At the RPBE level, one adsorbed O atom on an Rh(110) substrate (remark: not checked against measurements) shows an adsorption energy from the free atom (negative if bound) of -4.818 eV. According to PBEsol, a single Bi adatom on Si(100)-(2×1):H (1 H per Si dimer atom) (remark: the same calculation in r2SCAN+rVV10 missed its lab check on metal adatoms) has an adsorption energy from the free atom (negative if bound) of -1.934 eV.